DFT results

* CrB-type ZrPt: DFT-HSE06 (remark: doubtful: it includes the strain energy of another functional's geometry) formation energy -1.27 eV atom⁻¹; vs measured: formation enthalpy -190 kJ/mol